First-principles data

r²SCAN predicts that Ca6SnSiO2 in No. 225 has a formation energy of -1.72 eV/atom.

r2SCAN+rVV10 gives Zr3SiS8 in No. 164 an atomic volume of 21.8 Å3/atom.